{"formula": "ScAlSn", "sg": "Cmcm", "xc": "DFT (PBEsol)", "calculated band gap [eV]": 0.00}